Calculated properties

monoclinic Al2Zn3S6 (C2, no. 5)
functional: r2SCAN meta-GGA
formation energy from the elements: -1.11 eV/atom

tetragonal Sr4As2O (I4/mmm, no. 139)
functional: r²SCAN+rVV10
formation energy from the elements: -1.88 eV/atom

Ti3TlC (Pm-3m)
functional: r2SCAN meta-GGA
formation energy from the elements: -0.53 eV/atom

tetragonal AlCu2BSe4 (I-4, no. 82)
functional: r2SCAN meta-GGA
formation energy from the elements: -0.46 eV/atom

Y3NbO7 (C2221)
functional: r2SCAN meta-GGA
formation energy from the elements: -3.64 eV/atom

Hf2ZnN (P63/mmc)
functional: DFT (PBEsol)
formation energy from the elements: -1.03 eV/atom

cubic AlTiCu2 (Fm-3m, no. 225)
functional: r2SCAN meta-GGA
formation energy from the elements: -0.34 eV/atom

MoSi2-type Al2Fe
functional: r2SCAN meta-GGA
formation energy from the elements: -0.26 eV/atom
experimental value: Al2Fe (P-1): formation enthalpy = -18.9 kcal/mol (298 K)

Ni2HfSb (P63/mmc)
functional: DFT (PBEsol)
formation energy from the elements: -0.57 eV/atom

LaWN3 (R3c)
functional: r2SCAN meta-GGA
formation energy from the elements: -1.22 eV/atom

rhombohedral Al3NiHf2 (R-3m, no. 166)
functional: r2SCAN meta-GGA
formation energy from the elements: -0.59 eV/atom

Aurivillius-phase Ta2Bi2BaO9 (I4/mmm, no. 139)
functional: r2SCAN meta-GGA
formation energy from the elements: -2.56 eV/atom

tetragonal Ag3Zr2 (P4/nmm, no. 129)
functional: r2SCAN meta-GGA
formation energy from the elements: -0.08 eV/atom

tetragonal MoRh2O6 (P42/mnm, no. 136)
functional: r2SCAN meta-GGA
formation energy from the elements: -1.43 eV/atom

Heusler InNi2Sc
functional: r2SCAN meta-GGA
formation energy from the elements: -0.46 eV/atom

WC-type NbN (P-6m2)
functional: r2SCAN meta-GGA
formation energy from the elements: -1.33 eV/atom
experimental value: NbN (phase not stated): formation enthalpy = -59 kcal/mol (298 K)

tetragonal ordered Hf0.5Ti0.5N (P4/mmm, no. 123)
functional: r2SCAN meta-GGA
formation energy from the elements: -1.89 eV/atom

orthorhombic Cu6CaGe2 (Cmcm, no. 63)
functional: r2SCAN meta-GGA
formation energy from the elements: -0.09 eV/atom

Hf4CN2 (C2/m)
functional: r2SCAN meta-GGA
formation energy from the elements: -1.38 eV/atom

monoclinic NbTi5 (Cm, no. 8)
functional: r2SCAN meta-GGA
formation energy from the elements: 0.05 eV/atom

bcc Na
functional: r2SCAN meta-GGA
formation energy from the elements: 0.00 eV/atom

hexagonal La5Si3 (P63/mcm, no. 193)
functional: r2SCAN meta-GGA
formation energy from the elements: -0.65 eV/atom

hexagonal In3Cd (P63/mmc, no. 194)
functional: r2SCAN meta-GGA
formation energy from the elements: 0.04 eV/atom

orthorhombic ZrGe2 (Cmcm, no. 63)
functional: r2SCAN meta-GGA
formation energy from the elements: -0.63 eV/atom

TiS3 (P21/m)
functional: r²SCAN+rVV10
formation energy from the elements: -1.16 eV/atom

Fe4Co5 (I4/mmm)
functional: r2SCAN meta-GGA
formation energy from the elements: -0.20 eV/atom

orthorhombic GaNiLa2Si2 (Imm2, no. 44)
functional: r2SCAN meta-GGA
formation energy from the elements: -0.79 eV/atom

hexagonal InTi3C2 (P63/mmc, no. 194)
functional: r2SCAN meta-GGA
formation energy from the elements: -0.89 eV/atom

orthorhombic ZrGe (Pnma, no. 62)
functional: r2SCAN meta-GGA
formation energy from the elements: -0.88 eV/atom

rhombohedral Ni16MgCa2 (R3m, no. 160)
functional: r2SCAN meta-GGA
formation energy from the elements: -0.06 eV/atom

tetragonal V5Se4 (I4/m, no. 87)
functional: DFT (PBEsol)
formation energy from the elements: -0.71 eV/atom

K2HfO3 (Pnma)
functional: r2SCAN meta-GGA
formation energy from the elements: -2.74 eV/atom